First-principles data

r2SCAN+rVV10 shifted to the HSE06 gap predicts that C9H13ClN2O6 (space group P21) has a direct absorption onset at α = 1 μm⁻¹ of 3.70 eV, a calculated onset energy in excess of the band gap Eg of 0.01 eV, a direct absorption onset at α = 10 μm⁻¹ of 3.72 eV, a direct contribution to the absorption coefficient at 589 nm of 0.00 per μm and an ideal PCE at 0.5 μm absorber thickness (direct transitions only) of 0.6 %.